We ran r2SCAN meta-GGA on TiRuP [P-62m] and found that its electrons per atom (filled shells, Ti 3d) is 2.9, its band centre from the Fermi level (filled shells, Ti 3d) is -2.49 eV, its electrons per atom (filled shells, Ru 4d) is 7.3, its band centre from the Fermi level (filled shells, Ru 4d) is -3.16 eV, its electrons per atom (filled shells, P 3p) is 3.6 and its band centre from the Fermi level (filled shells, P 3p) is -5.24 eV.